Calculated properties

We ran optPBE-vdW on the (10-10) Zr6SiSb2 surface (#189) (13.0 Å thick layer) and found that its vacuum work function is 3.94 eV.
When a (010) film of AgF2 (about 11 Å thick, with Br for the outermost F) is calculated with r2SCAN meta-GGA, the vacuum work function is 6.43 eV.
When the (100) surface of Mg6AgAl (I4/mmm) (6.7 Å film) is calculated with DFT (PBEsol), the vacuum work function is 3.63 eV.
We ran r2SCAN meta-GGA on the (10-10) intermetallic Sc4Au3Sn surface (#166) (5.6 Å thick layer) and found that its vacuum work function is 3.86 eV.